First-principles data

HfW2MoN2 (space group P4mm) by GGA-PBE -> DOS within ~0.2 eV of EF 0.317 states/eV per atom
KLaRu2O6 (space group I-42m), +0.75% biaxial strain in the (001) plane by r²SCAN -> DOS within ~0.2 eV of EF 0.280 states/eV per atom, spin polarisation near the Fermi level -92.28 %, maximum atom-resolved spin moment 1.401 μB, E_strain 1.326 meV per atom, mean in-plane stress (negative in compression) 2.458 GPa